Calculated properties

Compound	System	Method	Remark	Threshold defect concentration (lowering the lattice thermal conductivity at 300 K by 10%) [cm⁻³]	Threshold defect concentration (lowering the lattice thermal conductivity at 300 K by 50%) [cm⁻³]
4H-carborundum	Co_Si defect, 4H phase, defect on the Si h site, charge state +1, without free-carrier scattering, orientationally averaged	PBEsol (partly with r2SCAN force constants) + T-matrix and Boltzmann transport	the same calculation in r2SCAN missed its lab check on dopants that give free carriers; the defect's scattering is probably a little low; from a small supercell, whose images affect the defect strongly	6.2e+18	1.1e+20